First-principles data

formula & symmetry & theory & maximum Pockels coefficient r$_{max}$ [pm/V] & maximum electro-optic figure of merit n³r [pm/V] & largest electro-optic n³r normalised to the permittivity along the field [pm/V] \\
\hline
SrAgInF6 & P42nm & r2SCAN & 0.41 & 1.36 & 0.25 \\
tetragonal MgCd$_2$ZnSe$_4$ & I$\bar{4}$, No. 82 & r²SCAN and r²SCAN+rVV10 & 3.11 & 43.1 & 4.90 \\
tetragonal Na$_4$SnSe$_4$ & P$\bar{4}$2$_1$c, No. 114 & r²SCAN and r²SCAN+rVV10 & 2.71 & 25.3 & 3.05 \\
orthorhombic Cu$_2$ZnSiSe$_4$ & Pmn2$_1$, No. 31 & r2SCAN & 2.94 & 69.8 & 6.72 \\